Calculated properties

Compound & Symmetry & System & Theory & Remark & Result \\
\hline
InGaZnO₄ & #10 & vacant In site neighboring a Li dopant on a Zn site, ordered-cation cell, In site, coordination number 6 (O), d_avg = 2.19 Å, M = 2 μB (q = -2), M = 1 μB (q = -3) & HISS & one charge is never the lowest (negative U); the pair isn't bound at some charges & mass-weighted structural difference ΔQ = (Σ m_i ΔR_i²)^½ between charge states -2 and -3 3.17 amu^½ Å; ΔR_max between charge states -2 and -3 0.20 Å \\
α-cristobalite SiO2(101) with 4.9 single silanols per nm² & - & reaction O-SiH3* + N2H4 → O-SiH2(NHNH2)* + H2 (co-reactant's ligand exchange; following O-H* + SiH3(NiPr2) → O-SiH3* + HNiPr2; the grafted Si is bonded to one O of the surface), 1.63 nm² cell & ωB97M-V//r²SCAN+rVV10 & r2SCAN+rVV10 missed its lab check on barriers; a higher saddle may lie on the way & activation barrier from the adsorbed state 1.54 eV; E_TS relative to separated reactants 0.69 eV; backward barrier from the adsorbed products 1.58 eV \\
SiICH₂CHCH₂* → CH₂CHCH₂* + SiI* over Ni-terminated δ-Ni₂Si (100) (b < a < c) & - & - & rev-vdW-DF2 & not checked against measurements; a bond is so stretched that an adsorbate may be little more than its pieces & reaction energy for separately adsorbed reactants and products 0.10 eV \\
Si₃Ge (P-4m2) at a substitutional Sb doping level of 1.5×10²¹/cm³ (4.17% of Si positions) & - & ordered alloy, periodic array of neutral dopants, site beside 2 Si and 2 Ge, at the undoped r2SCAN lattice, site symmetry mm2, no spin-orbit coupling & r²SCAN & not checked against measurements; another form is close in energy, and other methods may prefer it & band velocity at E_F normalised to the undoped value after correction for band folding by the dopant array 0.99; Bloch spectral weight of the unfolded band at the Fermi level E_F 96 %; Sb contribution to the band at the Fermi level 8.2 %; host band weight on the substitution site before doping (at the Fermi surface) 3.0 % \\
single Co adatom on 0.25 ML S/Co(0001) & - & - & RPBE & the added element's arrangement is assumed & shortest distance to an S atom at the most stable adsorption site 2.29 Å; adatom height at the lowest-energy site, relative to the outermost atom of the clean surface 0.17 Å; Bader charge at the preferred adsorption site 0.44 e; abs(μ_spin) on the adatom (Hirshfeld, lowest site) 1.87 μB \\
amorphous form of Ga₂O₃ & - & Ga atom (bonded to 4 O; 3.29 Å from the defect) at an O vacancy holding two H (charge 0; as two H on metals; the missing O was bonded to 4 Ga; nearest metals Ga at 1.8 Å, Ga at 2.1 Å, Ga at 2.2 Å, Ga at 2.3 Å and Ga at 3.2 Å) & r²SCAN & such values missed their lab check; a learned potential made the glass & ⁷¹Ga C_Q 9.1 MHz; EFG tensor asymmetry 0.53 \\
H-terminated Si(001)-(2×1) under −3.0% in-plane strain & - & reaction H* + H* → H2(g) (recombinative desorption) at the two atoms of one dimer (Si-H and Si-H), lateral cell area of 2.22 nm² & RPBE//r²SCAN+rVV10 & not checked against measurements & ΔE_rxn (separated products) 1.79 eV; ΔE_rxn (adsorbed products, before desorption) 1.81 eV; energy needed to release the adsorbed product into the gas phase -0.02 eV \\
the gas-phase dissociation Sn(OH)(acac) → Sn(acac) + OH & - & acac: acetylacetonato & B2GP-PLYP-D3(BJ)//ωB97X-D3(BJ) & not checked against measurements & ΔE_diss(0 K) 4.06 eV \\